formula  space group  functional  remark  result
Fe₅O₈  Cc  r2SCAN+U  -  largest atomic moment 3.90 μB; magnetisation 0.00 T; lead of parallel spins over the best other order -166 meV per magnetic atom
Ni₁₁O₁₂  C2/m  r2SCAN+U  the magnetic order is undecided  largest atomic moment 1.66 μB; magnetisation 0.11 T; size of the spin polarisation at Fermi level 100 %; lead of parallel spins over the best other order -65 meV per magnetic atom